Simulation summary

Calculations on the reaction O-B(OiPr)2* + H2O → O-B(OH)(OiPr)* + iPrOH (co-reactant's ligand exchange; following O-H* + B(OiPr)3 → O-B(OiPr)2* + iPrOH; the grafted B is bonded to one O of the surface) on α-cristobalite SiO2(101) with 4.9 single silanols per nm² (1.63 nm² cell) with HSE06-D3(BJ)//r2SCAN+rVV10 (remark: r2SCAN+rVV10 missed its lab check on barriers) yield an activation barrier (from the adsorbed state) of 0.79 eV, a transition-state energy (relative to the separated reactants) of 0.17 eV, a reverse barrier (from the adsorbed products) of 0.55 eV and an overall barrier (largest rise from any state to a later one, desorption included) of 1.10 eV.